Simulation summary

Calculations on the reaction O-SiH2(NMe2)* + H2O → O-SiH2(OH)* + HNMe2 (co-reactant's ligand exchange; following O-H* + SiH2(NMe2)2 → O-SiH2(NMe2)* + HNMe2; the grafted Si is bonded to one O of the surface) on OH-terminated α-cristobalite SiO2(101) with 4.9 OH nm⁻² as single silanols (lateral cell size 1.63 nm²) with RPBE//r²SCAN+rVV10 (remark: not checked against measurements) yield a ΔE_ads of the pre-reaction complex (negative when bound) of -0.37 eV, a reaction energy with reactants and products at infinite separation of -0.25 eV, a ΔE_rxn (separated reactants → separated products, best site found) of -0.67 eV, an energy of the adsorbed products relative to the separated reactants, prior to desorption of -0.29 eV and a ΔE for desorption of the volatile product of 0.04 eV.
With RPBE//r²SCAN+rVV10, we obtain for the etch step (*Ge)(*GeH)2GeH + N2O(g) → (*GeH)2GeH-O-*Ge + N2(g) (N2O inserting O into the Ge-Ge back bond) on Ge(110) surface with each topmost Ge atom bonded to one H atom (1.36 nm² slab model) (remark: not checked against measurements) a ΔE_ads prior to reaction (< 0 when bound) of 0.05 eV, a ΔE_rxn with reactants and products at infinite separation of -1.97 eV, a ΔE (separated reactants → adsorbed products) of -1.92 eV and an energy required to desorb the volatile reaction product of -0.05 eV.
Calculations on the etch step (*Si)(*SiH)2SiBr + Br2(g) → (*Si)(*SiH)SiBr2 + *SiHBr (Br2 breaking the Si-Si chain bond) on Si(110) surface with each topmost Si atom bonded to one H atom (1.25 nm² slab model) with r²SCAN+rVV10 (remark: not checked against measurements) yield a ΔE_ads prior to reaction (< 0 when bound) of -0.33 eV and a ΔEr for the best of the sites examined (separated reactants to product) of -0.65 eV.
With rev-vdW-DF2//r²SCAN+rVV10, we obtain for the ligand transfer O* + COCl2 → O-COCl* + Cl*, which hands Cl to a top Al atom (originally bonded to 3 O) on bare a-Al2O3 (A = 1.11 nm² per surface cell) (remark: not checked against measurements; one patch of a glass that a learned potential made) a ΔE_ads before reaction (negative if bound) of -1.30 eV and an E_rxn at the lowest-energy site found, separated reactants → product of -2.61 eV.